| crystal | space group | system | theory | remark | relative energy ΔE with respect to the most favorable terrace site [eV] |
|---|---|---|---|---|---|
| Cu | Fm-3m | adsorbed atomic I on the (100) surface, unreconstructed, with the step along [011], on the vicinal (9 -1 1) surface with terraces 11.4 Å wide, one I per 7.6 Å of step, with I at the step, bonded to 2 Cu of the step's edge and 2 Cu of the terrace | r2SCAN+rVV10 on rescaled PBEsol geometries | not checked against measurements | -0.02 |